Task: estimate the hybrid DFT (HSE06) result for Al substituting for Ga in Pt2AgGa [P4/mmm] (1 in 8).
Answer: density of states within about 0.4 eV of the Fermi energy 0.204 states/eV per atom